| compound | symmetry | case | theory | result |
|---|---|---|---|---|
| Al4Cu3Ir4Mo | C2, no. 5 | - | SOGGA | near-Fermi-level density of states (DOS, window half-width ≈ 0.4 eV) 0.492 states/eV per atom |
| (10-10)-oriented Al3FeSn2Y3 surface | P-62m, no. 189 | 6.2 Å slab | DFT (r2SCAN) | near-Fermi-level density of states (DOS, window half-width ≈ 0.2 eV) 0.789 states/eV per atom |
| CaMnCl6 | C2 | - | hybrid DFT (HSE06) | calculated bandgap energy 2.0 eV |
| PSY | P4/nmm, no. 129 | - | DFT (r2SCAN) | unit-cell edge length a 3.702 angstrom; c 8.497 angstrom; density 4.333 g/cm3; average distance from each atom to its closest neighbor 2.696 angstrom; mean bond length at the P site for 4-fold coordination 2.618 angstrom |